Computed values

## BaCa2Ti3O9 (Cmmm), at 1.5 GPa
LDA results
volume: 11.4 Å³ per atom

## trigonal Mo₂FeKO₈ (P3̄m1)
PBE+U results
volume: 17.5 Å³ per atom